DFT results

Compound, Symmetry, System, Functional, Remark, Result
tetragonal ordered CdS0.4Se0.4Te0.2, I-4m2, -3% uniaxial strain along [001], Stillinger-Weber (force field), -, ΔE vs. the undeformed cell 5.090 meV/atom; uniaxial stress (tension positive) -1.940 GPa
orthorhombic Nb2S5, Cmmm, -, SevenNet-l3i5 (machine-learned potential), doubtful: it relaxed to a cell whose proportions differ from the given one's by over 8%, wavenumber of the lowest-lying optical phonon at the Brillouin zone centre (negative if imaginary) -130.4 cm-1